Simulation summary

As2Se3, neutral Se-on-As antisite defect in a sheet, 30-atom cell by DFT-PBEsol => vertical distance between the top and bottom atoms 3.340 Å, average outward breathing displacement of the defect's nearest neighbours 0.098 Å, maximum host-atom displacement Δr_max 0.343 Å
Zr2SiGe (P21/m), (010) surface, 5.8 Å film by DFT (LDA) => average DOS within approximately ±0.2 eV of the Fermi level 0.427 states/eV per atom
rhombohedral NbAlMg2O6 (R3, #146), Au at the Mg position (site 1 of 2), 25% Au by DFT-PBEsol => total spin magnetic moment of the cell 1 Bohr magnetons, maximum local spin moment 0.462 Bohr magnetons
orthorhombic NbTiP2(100) surface (Imm2, #44), 8.3 Å film by rev-vdW-DF2 => theoretical band-gap energy 0.0 eV
trigonal TiHfCs2Br6 (P-3m1, #164) by DFT-PBEsol => formation energy from the elements -1.5 eV/atom
tetragonal SnHfSi2O8 (I-4m2, #119), neutral vacancy on the O sublattice (3-fold site), 36-atom cell by HSE06@PBE => theoretical largest energy gap near the Fermi level 3.083 eV, theoretical energy gap between occupied and unoccupied states 3.083 eV
tetragonal Na2Cs2TeS (P4mm, #99) by LAK => theoretical largest energy gap near the Fermi level 2.629 eV, theoretical energy gap between occupied and unoccupied states 2.629 eV
IrNiSi2 (Pmc21), (010) surface, 6.0 Å film by DFT-PBE => average DOS within approximately ±0.2 eV of the Fermi level 0.640 states/eV per atom
rhombohedral Sn2SeTe (R-3m, #166), neutral vacancy on the Se sublattice, 28-atom cell by PBE0 => total spin magnetic moment of the cell 0.000 Bohr magnetons, maximum local spin moment 0.000 Bohr magnetons
rhombohedral NbHfCN (R3m, #160), neutral interstitial B, 28-atom cell, from the pure elements by DFT-r2SCAN => ΔEf 3.8 eV
monoclinic Sn3In4Au4Sb (Pm, #6) by DFT-r2SCAN => average distance from Sn to its 4 nearest neighbors 2.893 Å, average distance from Sb to its 4 nearest neighbors 2.919 Å
As3P (R-3m) by r²SCAN+D3(BJ) => density 5.179 g cm⁻³, mean nearest-neighbor separation 2.383 Å, lattice parameter a 7.361 Å, unit-cell edge length c 10.48 Å, average distance from As to its 3 nearest neighbors 2.488 Å, average distance from P to its 3 nearest neighbors 2.383 Å